Calculated properties

V_O + H near the Si₄O₅N₂/Si(001) interface (0.6 Å into the a-Si₄O₅N₂ from interface 1) was studied in HISS (remark: one site in one model; shallow levels aren't counted), where its equilibrium charge state at E_F = E_VBM of Si equals 1 e and its stable charge q with the Fermi energy at the bottom of the Si conduction band equals -1 e.

Within HSE06 hybrid DFT, Au on Si's site next to S on Si's site in diamond cubic Si (Fd-3m) (net spin 1 μB at charge 0 and 0 μB at charge -1) is found to have a generalised configuration coordinate offset ΔQ between the 0 and -1 charge states of 2.24 amu^½ Å and a max. atomic displacement, 0/-1 of 0.12 Å.

A Ga atom (bonded to 5 O at 1.83 to 1.99 Å) in amorphous In-Ga-O with In:Ga = 1:2 (pristine, quenched model 6) was studied in HSE06 on r²SCAN geometries (remark: such values missed their lab check; a learned potential made the glass; the sign means little, as η is near 1), where its ⁷¹Ga QCC (C_Q) equals 14.9 MHz.

Within r2SCAN meta-GGA, W-substituted anatase TiO₂ (I41/amd) ([W] = 9.1×10²⁰ cm⁻³, 3.12% of Ti sites) (neutral dopants in a periodic supercell, undoped r2SCAN lattice parameters, without SOC) (remark: not checked against measurements) is found to have an rms electron–defect scattering matrix element of the dopant multiplied by supercell volume Ω, for q = 0.66 Å⁻¹ at 0.12 eV from the conduction band edge of 41 eV Å³.

Within HSE06 on r²SCAN geometries, an In atom (bonded to 6 O; 3.61 Å from the defect) at two interstitial H from a split H2 (charge 0; as one H on metal and a hydroxyl; the metals nearest to either H are Zn at 1.6 Å, Zn at 2.4 Å, In at 2.5 Å, Zn at 2.6 Å and In at 2.7 Å) in amorphous In-Zn-O with In:Zn = 2:1 (remark: such values missed their lab check, which had only other elements; a learned potential made the glass) is found to have a quadrupole coupling constant C_Q of ¹¹⁵In of -203 MHz.

Randomly placed interstitial N atoms in TiAl (P4/mmm) (5.9 per 100 lattice sites) was studied in r²SCAN on PBEsol geometries, where its electronic density of states at the Fermi energy, N(E_F) equals 0.70 states/(eV atom).

A substitutional Ir impurity at the Ti site (Ir_Ti) in rutile (titania) (charge 0, spin 1/2, about C2h symmetry, nucleus: Ir with 6 O at 1.96 to 2.02 Å, part of the defect and with the most spin) was studied in PBEsol on HSE06 geometries, where its spin density integrated over the atom's Voronoi cell equals 0.527 electrons.

Within r2SCAN meta-GGA, a Zn atom (bonded to 4 O; 3.58 Å from the defect) at an O vacancy holding one H (charge -1; as H on metal; the missing O was bonded to 1 In and 3 Zn; nearest metals Zn at 1.7 Å, Zn at 1.9 Å, Zn at 2.0 Å, In at 2.4 Å and Zn at 3.6 Å) in amorphous In-Ga-Zn oxide (In:Ga:Zn = 1:1:4) (remark: such values missed their lab check; a learned potential made the glass; it may ionize in a larger cell; metals trap two of the electrons, and in HSE06 such forms are almost never as stable as charge +1; includes a lasting rearrangement of the glass) is found to have a zinc-67 quadrupolar coupling C_Q of 19.4 MHz and an asymmetry parameter of the nuclear quadrupole interaction of 0.83.

gaseous B2H6 (name: diborane) was studied in binary-encounter-Bethe (BEB) theory on G0W0 levels//ωB97X-D3(BJ) (remark: not checked against measurements), where its σ_ion (total, electron impact, 15 eV) equals 0.425 Å², its σ_ion (total, electron impact, 20 eV) equals 2.03 Å², its σ_ion (total, electron impact, 30 eV) equals 4.31 Å², its σ_ion (total, electron impact, 50 eV) equals 5.94 Å², its σ_ion (total, electron impact, 70 eV) equals 6.17 Å² and its σ_ion (total, electron impact, 100 eV) equals 5.87 Å².

the reaction SiH2Cl2* → SiHCl2* + H* on Ni/Si-terminated NiSi(111) precovered with 6.9 Cl per nm² (1.16 nm² cell) was studied in optB88-vdW//rev-vdW-DF2 (remark: the same calculation in rev-vdW-DF2 missed its lab check on clean surfaces' barriers), where its reaction barrier measured from the adsorbed reactant equals 0.85 eV and its saddle-point energy with respect to the gaseous reactant equals 0.36 eV.

the reaction cyclo[CH(CH3)CH2CH2CH2CH2]* → cyclo[C(CH3)CH2CH2CH2CH2]* + H* on Si-terminated HfSi(210) (axes b < c < a) was studied in rev-vdW-DF2, where its d_TS(C-H), breaking bond equals 1.75 Å, its ν‡ (magnitude of the imaginary frequency, fixed slab) equals 869 cm-1, its net QTAIM charge on the adsorbate in the transition state equals -0.59 e and its ZPE correction to the forward barrier equals -0.17 eV.

Mg/Zr co-substituted wurtzite AlN with cation-site fractions of 8.33% Mg and 8.33% Zr (ε = +1% (biaxial), (0001) film, Al₄₀Mg₄Zr₄N₄₈ SQS supercell, collective wurtzite-to-wurtzite inversion via the layered-hexagonal geometry) was studied in r2SCAN meta-GGA (remark: not checked against measurements), where its polarisation switching barrier equals 263.2 meV per formula unit, its energy difference between the reversed and initial states at fixed dopant positions equals 2.1 meV per formula unit and its P_s = ΔP/2 along the c axis equals 118.3 μC cm⁻².

a free-standing (110) film of 6 cation layers cut from rutile (P42/mnm) TiO2 (2×1 cell, bare, doped with 2 Y for Ti and 1 O vacancy per 38 Å² cell, dopants in the second cation layer) was studied in one-shot HSE06 on r²SCAN+rVV10 orbitals and geometries (remark: not checked against measurements), where its solution energy (taking up bixbyite Y2O3 and giving off rutile TiO2) equals 0.448 eV per Y.

The etch step (*O)2SiF2 + HF(g) + HF(g) → (*O)SiF3 + *OH + HF(g) (HF breaking the Si-O back bond, with a second HF as the proton's relay; once the site has reacted with 1 HF) on α-cristobalite SiO₂(101) with a surface NH₂ density of 4.9 nm⁻² (lateral cell size: 1.63 nm²) was studied in rev-vdW-DF2//r²SCAN+rVV10 (remark: r2SCAN+rVV10 missed its lab check on barriers; a higher saddle may lie on the way; the surface is metastable, as it has a lower form), where its activation energy E_a with respect to the adsorbed reactant state equals 1.30 eV, its transition-state energy relative to the separated reactants equals 0.02 eV and its reverse barrier from the adsorbed products equals 0.69 eV.

An O atom (bonded to 1 In, 1 Ga and 1 Zn; 3.55 Å from the defect) at interstitial H (charge +1; as a hydroxyl; nearest metals Ga at 2.5 Å, Ga at 2.5 Å, In at 2.8 Å, In at 2.8 Å and Ga at 3.2 Å) in am-InGaZnO₄ was studied in r2SCAN meta-GGA (remark: such values missed their lab check; a learned potential made the glass; includes a lasting rearrangement of the glass), where its ¹⁷O quadrupole coupling constant (C_Q) equals 6.05 MHz and its asymmetry parameter of the nuclear quadrupole interaction equals 0.39.

Within r²SCAN on HSE06 geometries, a substitutional F impurity at the O site neighboring a substitutional W impurity at the Hf site (F_O–W_Hf) in HZO (Pc, No. 7) (polar orthorhombic phase, Hf and Zr in alternate (001) planes, charge 0, spin 3/2, on the O site with 2 Hf and 1 Zr at a mean 2.11 Å, about C1 symmetry, nucleus: Hf with 7 O at 2.04 to 2.23 Å, 3.33 Å from the atom with the most spin) (remark: hardly checked against measurements for such a metal; the isotropic part lacks core polarization) is found to have an isotropic hyperfine coupling constant of ¹⁷⁷Hf of 5.20 MHz and an axial part (A∥ − A_iso)/2 of the ¹⁷⁷Hf hyperfine tensor of 0.21 MHz.